Simulation summary

compound & symmetry & case & functional & remark & result \\
\hline
KNi2S2 & I4/mmm & - & DFT (LDA) & doubtful: it includes the strain energy of another functional's geometry & formation energy -0.7 eV per atom \\
ilmenite-type MgTiO$_{3}$ & - & -4.5% uniaxial strain along [0001] & SevenNet-l3i5+D3(BJ) (machine-learned potential) & - & energy relative to the unstrained cell 14.22 meV/atom; uniaxial stress, positive in tension -9.729 GPa \\
monoclinic SnZnCu₂STe₃ & Cm, No. 8 & - & DFT-r2SCAN & - & mean distance from the Zn site to its 4 nearest neighbours 2.589 Å \\
EuNiSn3 & I4mm & +1.6% biaxial strain in the (001) plane & PET-OMat-S (machine-learned potential) & - & energy relative to the unstrained cell 3.719 meV/atom; mean in-plane stress, positive in tension 1.509 GPa \\